Computed values

interstitial N near the a-HfO₂/a-In₃GaZn₂O₈ interface, 0.6 Å into the amorphous In3GaZn2O8 from interface 2, bonded to 2 O at charge +3, bonded to 2 Hf + 1 In + 1 O at charge -1
functional: hybrid DFT (HSE06)
remark: one site in one model; shallow levels aren't counted; includes a wider rearrangement of the stack; a more oxidized form may be more stable
thermodynamically stable charge state with E_F at the valence band maximum of amorphous In₃GaZn₂O₈: 3 e
equilibrium defect charge in the n-type limit, E_F = E_C of amorphous In₃GaZn₂O₈: 0.00 e